Compound, Space group, Method, Remark, ΔE_mix vs. Pnma KLiTe and Pnma KLiSe [meV atom⁻¹]
ordered KLiTe0.5Se0.5, "Pmc21, no. 26", WC, doubtful: it includes the strain energy of another functional's geometry, 13.01